DFT results

Crystal	System	Method	Remark	(+2/+1) charge transition level above the a-Al2O3 VBM [eV]
near-interfacial V_O in an amorphous Al2O3/SiO2 bilayer, both layers amorphous	3-coordinated site (all Al) in amorphous Al2O3, 2.1 Å away from interface 1	DFT (r2SCAN)	one site in one model; a metastable level in HSE06; an unsure charge correction; a lower structure may be missing; the same calculation in HSE06 missed its lab check	3.42